compound	theory	remark	conduction band lineup (film measured from the substrate) [eV]
CuAlSe2 (110)/cubic ZnS (110) heterointerface	r2SCAN+rVV10 with HSE06 band edges	this method missed its lab check	-0.01